r2SCAN meta-GGA gives ScInAl2O6 (space group P-3m1, No. 164) a mean electron mass of 0.46 electron masses. DFT (PBEsol) gives Ca2CdZnSe4 (space group R3m) a mean electron mass of 0.14 electron masses. r2SCAN+D3(BJ)-ATM predicts that ZnHfS3 (space group R-3c, No. 167) has a mean electron mass of 0.42 electron masses. r2SCAN meta-GGA gives LiVSe3 (space group Cm) a mean electron mass of 1.56 electron masses. r2SCAN+D3(BJ)-ATM predicts that CsRb3AuICl2 (space group Pm, No. 6) has a mean electron mass of 0.79 electron masses. DFT-LDA predicts that K2AlO2F (space group P-3m1, No. 164) has a mean electron mass of 0.44 electron masses. WC predicts that Y2In2AlN5 (space group R-3m, No. 166) has a mean electron mass of 0.38 electron masses. r2SCAN meta-GGA gives La2LuAlO6 (space group R-3, No. 148) (remark: doubtful) a mean electron mass of 3.42 electron masses. r2SCAN meta-GGA predicts that Ba4Au2AsP (space group P2/m, No. 10) (remark: doubtful) has a mean electron mass of 0.32 electron masses. MGGAC predicts that SrCaNCl (space group P-6m2, No. 187) has a mean electron mass of 0.72 electron masses. HLE16 gives InGa5P3As3 (space group P3m1) a mean electron mass of 0.09 electron masses. WC gives Mg2Zn2STe3 (space group Pm) a mean electron mass of 0.12 electron masses. rev-vdW-DF2 predicts that ordered Sn0.25Ge0.75S2 (space group P1, No. 1) (remark: doubtful) has a mean electron mass of 0.45 electron masses. vdW-DF-cx gives ZnAlSiN3 (space group P2_1, No. 4) a mean electron mass of 0.34 electron masses. DFT-LDA predicts that Mg2ZrO4 (space group C2/m) has a mean electron mass of 0.74 electron masses. r2SCAN meta-GGA predicts that SrCaSn3O8 (space group Cm, No. 8) has a mean electron mass of 0.37 electron masses.